We ran r2SCAN+rVV10//rev-vdW-DF2 on the reaction cyclo[CH(SiCl3)CHCHCHCH]* → cyclo[CH(SiCl2)CHCHCHCH]* + Cl* on Si-terminated C54-TiSi2(111) (remark: the same calculation in rev-vdW-DF2 missed its lab check) and found that its activation barrier from the adsorbed reactant is 1.12 eV and its energy of the transition state relative to the gas-phase reactant is 0.34 eV.
We ran r2SCAN+rVV10//rev-vdW-DF2 on the reaction Mo(HCl)(NH)Cl4* → Mo(NH)Cl4* + HCl* on Mo/N-terminated β-Mo2N(001) (remark: the same calculation in rev-vdW-DF2 missed its lab check; may include the slab's own magnetism) and found that its activation barrier from the adsorbed reactant is 0.87 eV.
When the fcc Ir(111) / D023 Al3Zr(114) junction (lower crystal first, 28:3 ratio of surface cells, max. strain 1.4%, 13° between close-packed directions of adjacent crystals) is calculated with LAK + Landauer transport (remark: the same calculation in r2SCAN missed its lab check on sharp joins of pure metals; an idealized interface), the specific resistance is 1.98 fΩ m², the mean electron reflection probability (incident from the lower Ir) is 85.0 %, the mean electron reflection probability (incident from the upper Al3Zr) is 26.4 % and the Landauer conductance per area is 0.2806 ×10¹⁵ S/m².
We ran RPBE//r2SCAN+rVV10 on the etch step *Mo + *O → MoO(g) (the Mo is an adatom, and takes O from the terrace) on Mo(110) with 0.9 O per nm² on its terrace (1.12 nm² cell) (remark: not checked against measurements; a higher saddle may lie on the way) and found that its activation barrier is 0.94 eV and its reverse barrier (from the adsorbed products) is 0.45 eV.
We ran HSE06-D3(BJ)//r2SCAN+rVV10 on the reaction O-H* + Ru(acac)3 → O-Ru(acac)2* + Hacac (Ru(acac)3 = tris(acetylacetonato)ruthenium) at a full inhibitor layer of (dimethylamino)trimethylsilane (bound by SiMe3(NMe2) + H* → SiC3H9* + C2H7N; 2.8 per nm²) on a-SiO₂ slab with 4.1 surface OH per nm² (supercell area of 1.45 nm²) (remark: not checked against measurements; from a constrained structure, not a true saddle; one patch of a glass that a learned potential made; the slab has a lower form) and found that its transition-state energy (relative to the separated reactants) is 3.08 eV.
We ran ωB97M-V//ωB97X-D3(BJ) on the unimolecular decomposition of the isolated, weakly bound CH₃Cl⁻ complex to CH₃⁻ and atomic Cl (remark: not checked against measurements) and found that its dissociation energy at 0 K is 3.69 eV.
We ran TASK on oxygen interstitial close to the amorphous HfO₂/amorphous InGaZn₄O₇ interface (1.9 Å from interface 1 in a-HfO₂, coordinated by 2 Hf and 1 O in the +2 charge state and by 4 Hf in the -2 charge state) (remark: one site in one model; not converged with the cell's size; the same calculation in HSE06 missed its lab check) and found that its effective correlation energy U (charge +1) is 0.75 eV.
We ran r2SCAN+rVV10 on ZnEt2 adsorbed on fluorinated wurtzite ZnO(10-10), with 11.9 F per nm² (0.50 intact molecules per nm²) (remark: the surface is metastable, as it has a lower form; a bond of the surface opens) and found that its net Bader charge on the adsorbate is 0.31 e and its vacuum level shift on adsorption is -0.75 eV.
We ran RPBE//rev-vdW-DF2 on the reaction Ti(CH3NCH2)* → Ti* + CH3NCH2* on Si-terminated TiSi(210) (axes b < c < a) and found that its activation barrier from the adsorbed reactant is 1.32 eV.
When a surface Co atom (bonded to 7 Si, and to Mg of the adsorbate; 0.6 Å below the adsorbate-free surface's top heavy atom) beside intact adsorbed MgCp2 on uncovered (111) face of CoSi₂ with a terminal silicon–cobalt–silicon trilayer (0.91 nm⁻² coverage) is calculated with r2SCAN ΔSCF on r2SCAN+rVV10 geometries (remark: its lab check passed, but had no case like this; partly dissociated, with a bond stretched by over 18%), the core-level Co 2p3/2 binding-energy shift (relative to the substrate's own line) is -0.01 eV, the initial-state part of the Co 2p3/2 shift (relative to the substrate's own line) is 0.07 eV and the final-state (screening) part of the Co 2p3/2 shift (relative to the substrate's own line) is -0.08 eV.
When the reaction Ti(CH3)(Cp)* → Ti(Cp)* + CH3* on Al-terminated Al3Ti(110) is calculated with optB88-vdW//rev-vdW-DF2 (remark: this method puts whole depositions too far uphill), the reaction energy (each species adsorbed separately) is -0.17 eV.
When an N atom (bonded to 2 H and N, and to W of the surface; one of 2 alike) of intact adsorbed N2H4 on clean (110) surface of tungsten (0.88 nm⁻² coverage) is calculated with r2SCAN on r2SCAN+rVV10 geometries, the Bader charge of N (ground state) is -0.87 e, the Bader charge of N (with the core hole, counting its charge) is -1.06 e and the adsorbate's gain of Bader electrons with the core hole (which overstates the charge transfer) is 0.68.